Computed values

Compound  Space group  Case  Functional  Energy of the lowest-lying plasmon mode within DMFT (polarisation-averaged or polarised along the best-conducting direction) [eV]
Ti2LiO4 spinel  -  double counting: following, bands: r2scan, kelvin: 600, wavelength: 5000  r2SCAN+DMFT at 600 K with no U on the anions, paramagnetic  1.46
Sc2NbN3  I4/mmm  double counting: following, bands: r2scan, kelvin: 600, wavelength: 633  r2SCAN+DMFT at 600 K with no U on the anions, paramagnetic  2.26